Calculated properties

With r2SCAN meta-GGA, we obtain for an O atom (bonded to 4 Ga; 2.80 Å from the defect) at interstitial H (charge -1; as a hydroxyl; nearest metals Ga at 2.3 Å, Ga at 2.7 Å, Ga at 2.7 Å, Ga at 2.7 Å and In at 2.8 Å) in In-Ga-O in the amorphous phase (In:Ga at. ratio 1:5) (remark: such values missed their lab check; a learned potential made the glass; metals trap two of the electrons, and in HSE06 such forms are almost never as stable as charge +1; includes a lasting rearrangement of the glass) a ¹⁷O quadrupolar coupling constant C_Q of -2.35 MHz and a η (EFG) of 0.10.